Compound  Space group  System  Method  Remark  Surface energy [J m⁻²]
AlRu3Nb2 (101) surface  No. 123  11.7 Å thick film  PBEsol  -  2.99
magnesium tetraboride (001) surface  No. 62  3.7 Å thick film  SCAN+rVV10  doubtful: it includes the strain energy of another functional's geometry  2.44
WMo2Cr  P4/mmm  (110) surface, 8.7 Å film  HSE06  doubtful: it includes the strain energy of another functional's geometry  3.46
AuBa2P (11-20) surface  No. 166  18.5 Å thick film  r2SCAN  -  0.62
Ba2CN2Br2 (010) surface  No. 12  6.9 Å thick film  r2SCAN  -  0.37
In2Mg2Sr2Ba (11-20) surface  No. 166  7.8 Å thick film  SG4  doubtful: it includes the strain energy of another functional's geometry  0.66
AuGa  P63/mmc  (11-20) surface, 9.6 Å film  SCAN+rVV10  doubtful: it includes the strain energy of another functional's geometry  1.07
InCuY4 (100) surface  No. 11  10.4 Å thick film  PBEsol  -  1.08
TaLaN2O (010) surface  No. 11  3.9 Å thick film  r2SCAN  -  0.92
cubic titanium trialuminide (111) surface  -  6.8 Å thick film  EAM (force field)  -  0.91
AuRh2Zr2 (100) surface  No. 127  11.0 Å thick film  HISS  doubtful: it includes the strain energy of another functional's geometry  1.92
Ba2SbSnP  P21/m  (100) surface, 22.1 Å film  TM  doubtful: it includes the strain energy of another functional's geometry  0.34
Sc2SiTe (10-10) surface  No. 166  4.5 Å thick film  r2SCAN  -  1.02
Sc3Pd2Cu  P4/mmm  (110) surface, 6.9 Å film  HSE06  doubtful: it includes the strain energy of another functional's geometry  1.33
Cu2RhBa (11-20) surface  No. 166  8.5 Å thick film  r2SCAN+SOC  doubtful: it includes the strain energy of another functional's geometry  1.11
ordered In0.25Ga0.25Al0.5N (010) surface  No. 12  4.5 Å thick film  r2SCAN+D4  -  2.88
Zr2Ir  I4/mcm  (101) surface, 6.4 Å film  LDA  doubtful: it includes the strain energy of another functional's geometry  2.08
Ni3Fe2Mn (100) surface  No. 129  5.2 Å thick film  MEAM (force field)  -  1.99
lanthanum scandium oxide (001) surface  No. 11  19.2 Å thick film  LDA  doubtful: it includes the strain energy of another functional's geometry  0.69
ordered Sc0.25In0.5Ga0.25N (010) surface  No. 12  4.8 Å thick film  r2SCAN  -  2.25
tungsten diarsenide (010) surface  No. 36  17.6 Å thick film  MS-B86bl  doubtful: it includes the strain energy of another functional's geometry  1.04
Nb2Cu3O8 (010) surface  No. 2  9.6 Å thick film  r2SCAN  not the ground state  2.37
Ga2Ni2ScLa (10-10) surface  No. 164  14.7 Å thick film  HSE12s  doubtful: it includes the strain energy of another functional's geometry  1.37
Y3NiGa3Sn2  P-62m  (10-10) surface, 12.4 Å film  HSE06  doubtful: it includes the strain energy of another functional's geometry  0.85